Computed values

TiGa2 (001) surface in I41/amd, Ga-terminated, with Ti beneath; DFT (r2SCAN); average surface stress (f_xx + f_yy)/2 (positive in tension) 2.6 N/m
Ag2GaAlS4 in I-4, self-trapped hole; DFT (r2SCAN) (remark: no self-trapped carrier was found); polaron binding energy 0.00 eV
TaSn2 in Fddd, (011) surface, ending in Sn over Ta; DFT (r2SCAN); WF 4.3 eV
Mg3Si6P8 in P4332, silicon vacancy, defect formation energy minimized over growth conditions; r²SCAN with HSE06 band edges (remark: further charges may be stable); defect formation energy at the valence band maximum (q = +2) 0.55 eV; defect formation energy at the valence band maximum (q = +1) 0.94 eV; defect formation energy at the valence band maximum (q = 0) 1.75 eV; defect formation energy at the valence band maximum (q = -1) 4.05 eV; defect formation energy at the valence band maximum (q = -2) 5.86 eV; defect formation energy at the valence band maximum (q = -3) 8.88 eV